First-principles data

Task: estimate the DD-RSH-CAM result for Ti on Pb's site in PbTi3O7 (P21/m) (remark: further charges may be stable).
Answer: (+1/+2) charge transition level below the CBM 1.47 eV

Task: estimate the r2SCAN with spin–orbit coupling result for HfFe4P2 (P42/mnm).
Answer: m_orb(Hf) for M ∥ c -0.026 Bohr magnetons, m_orb(Fe) for M ∥ c 0.072 Bohr magnetons, local orbital moment on Hf for spin quantisation along the a axis -0.012 Bohr magnetons and local orbital moment on Fe for spin quantisation along the a axis 0.061 Bohr magnetons

Task: estimate the r²SCAN result for the 193Ir Mössbauer spectrum of Sr3PdIrO6 (C2/c).
Answer: Ir Mössbauer ΔE_Q -4.28 mm/s, EFG V_zz (Ir) -25.3 ×10²¹ V/m² and η of the EFG at Ir 0.78

Q: What does HSE06 with spin–orbit coupling give for ordered Ga0.2Al0.8Sb (#44)?
A: The undoped a-axis Seebeck coefficient at 600 K is -442 uV/K, the Seebeck coefficient along b at zero doping and T = 600 K is 71 uV/K, the Seebeck coefficient along b at zero doping and T = 900 K is 13 uV/K and the undoped c-axis Seebeck coefficient at 600 K is -186 uV/K.

Task: estimate the r²SCAN result for CaLaO(BO3) (#62) (at T = 300 K).
Answer: wavenumber below which vibrational modes carry 90% of the heat current 255 cm⁻¹

Task: estimate the r2SCAN with HSE06 band edges result for a N-on-O substitution in orthorhombic La2TiO5 (4c (0.26, 0.25, 0.38)).
Answer: Franck-Condon shift d_FC for capture of an electron by a center of charge 0 1.34 eV

Task: estimate the r²SCAN result for Mg3TiPt4 (#123).
Answer: hyperbolic window width 0.00 eV

Task: estimate the r2SCAN+rVV10 shifted to the HSE06 gap result for K4Os2OCl10 (#139).
Answer: refractive index at a wavelength of 589 nm 3.59